* amorphous SiC:H with a hydrogen content of 42 at.% (simulation cell Si40C44H60), reaction Si-Si + CH3OH → Si-OCH3 + H-Si of one molecule with one Si-Si bond, at one 2.47 Å bond picked as typical, with the attacked Si bonded to 3 C and 1 Si, and the leaving Si to 3 C and 1 Si at angles of 94°, 119° and 126° to the bond: transition-state theory on r2SCAN+rVV10 (remark: not checked against measurements; the glass is a bond-switching model; no tunnelling or back reaction) log10 of the attempt frequency in s⁻¹ at 900 °C, including the zero-point energy factor 13.5